Computed values

crystal; space group; case; theory; remark; result; measured
TaNb3Cr3; P6mm; -; HISS; -; computed electronic band gap 0.0 eV; -
YScSe2; R3m; (11-20) surface plane, 7.6 Å film; HSE06; doubtful: it includes the strain energy of another functional's geometry; surface energy σ 1.0 J m⁻²; -
AuAl; P4/nmm; neutral Au-site vacancy, 32-atom cell; N12; -; near-Fermi-level density of states (DOS, window half-width ≈ 0.4 eV) 0.271 states/eV per atom; -
Hf3S5Te; P31m; nanosheet, 4 layers; rVV10; doubtful; VBM depth below vacuum 5.8 eV; -
BaFe2H6; -; (10-11) thin film, about 9 Å thick (on the ordered crystal's own axes); HSE06; -; "near-Fermi-level density of states (DOS, window half-width ≈ 0.2 eV) 0.044 states/eV per atom; spin polarization P close to the Fermi level 95.50 %; maximum local spin moment 2.835 μ_B"; -
Mo4RuRh7Co4; Fmm2; -; PET-OMat-S (machine-learned potential); -; E_f -0.1 eV atom⁻¹; -
V15Ru; Pm-3m; neutral C at an interstitial site, 32-atom cell; r2SCAN; -; largest atomic shift in the host crystal 0.441 Å; -
Li2AuGe; F-43m; neutral antisite Li on the Au sublattice, 32-atom cell; r2SCAN; -; near-Fermi-level density of states (DOS, window half-width ≈ 0.4 eV) 0.248 states/eV per atom; -
Sr2RhCoSi2; P-4m2; -; HSE06; -; near-Fermi-level density of states (DOS, window half-width ≈ 0.4 eV) 0.404 states/eV per atom; -
Rb5AgAs2; R-3m; -; r2SCAN+rVV10+SOC; -; me* 0.21 mₑ; -
Hf2TiSe6; P-31m; nanosheet, 4 layers; optB86b-vdW; doubtful: the gap is so narrow that the bands may be crossed or inverted; computed electronic band gap 0.0 eV; -
RbCdInCl6; P312; -; HSE06; -; computed minimum vertical band gap 5.020 eV; -
Nb4GaC2P; P-6m2; (11-20) surface plane, 8.0 Å film; optB88-vdW; doubtful: it includes the strain energy of another functional's geometry; surface energy σ 2.7 J m⁻²; -
ScNi2Zn; P4/mmm; (110) surface plane, 11.0 Å film; TM; -; near-Fermi-level density of states (DOS, window half-width ≈ 0.2 eV) 0.478 states/eV per atom; -
ordered Ga0.75Al0.25P; P3m1; substitutional Pb on the Al site (site 1 of 2), 1 in 6; HSE06; -; "computed max. energy gap near EF 0.804 eV; computed highest occupied to lowest unoccupied eigenvalue gap 0.000 eV"; -
Ta3Au2; I4/mmm; (001) surface plane, 22.8 Å film; WC; -; near-Fermi-level density of states (DOS, window half-width ≈ 0.2 eV) 0.717 states/eV per atom; -
ordered Ga0.25Al0.75Sb; Amm2; substitutional As on the Sb site (next to 4 Al), 1 in 16; r2SCAN; -; substitution energy E_sub -0.6 eV; -
Pd3In; P63/mmc; -; PBEsol; -; lowest optical phonon frequency at Γ (imaginary shown as negative) 45.17 cm^-1; -
Y8CGe3Te4; R-3m; neutral Y interstitial, 32-atom cell, from the pure elements; HSE06; doubtful: it includes the strain energy of another functional's geometry; formation energy 2.4 eV; -
Mg4IrCu2; R-3m; -; HSE06; doubtful: it includes the strain energy of another functional's geometry; E_f -0.2 eV atom⁻¹; -
Sc2SnN; R-3m; (11-20) surface plane, 9.8 Å film; SevenNet-l3i5 (machine-learned potential); -; surface energy σ 0.9 J m⁻²; -
alpha-As2Te3; C2/m; -; HSE06; -; "computed max. energy gap near EF 0.765 eV; computed highest occupied to lowest unoccupied eigenvalue gap 0.765 eV"; band gap 1.0 eV (monoclinic, 0 K)
B2 NiAl; -; -; r2SCAN; -; near-Fermi-level density of states (DOS, window half-width ≈ 0.4 eV) 0.434 states/eV per atom; -
PdNi6; R-3m; -; PBEsol; without LO-TO splitting; maximum zone-center phonon frequency (no LO-TO splitting) 304 cm^-1; -
KSmTe2; R-3m; -; PET-OMat-S (machine-learned potential); -; V/N 37 Å3/atom; -
Hf3NbAl2C2; P3m1; -; MACE-MPA-0 (machine-learned potential); -; V/N 16 Å3/atom; -
Li2BF5; I41/amd; neutral F vacancy (4-fold site), 32-atom cell; LDA; -; "net magnetic moment of the simulation cell (spin only) 1 μ_B; maximum local spin moment 0.031 μ_B"; -
Mg3Y2Cu; P6_3/mmc; (10-10) surface plane, 5.1 Å film; HSE06; -; work function φ 3.2 eV; -
V5Ga3; I-4m2; neutral V vacancy (next to 6 Ga and 6 V), 32-atom cell; r2SCAN; -; "average displacement of first-nearest-neighbor atoms away from the defect site -0.025 Å; largest atomic shift in the host crystal 0.135 Å"; -
Pd12In3Sn; P4/mmm; -; AM05; -; near-Fermi-level density of states (DOS, window half-width ≈ 0.4 eV) 0.737 states/eV per atom; -
ScPt2Sn; P6_3/mmc; substitutional Ga on the Sn site, 1 in 8; HSE06; -; substitution energy E_sub -0.2 eV; -
CaZn2GaAl; I-4m2; -; PET-OMat-S (machine-learned potential); -; V/N 19 Å3/atom; -